According to PBE+U, Mn3O5 (P-1) has a net magnetic moment μ of 1.38 μB per atom.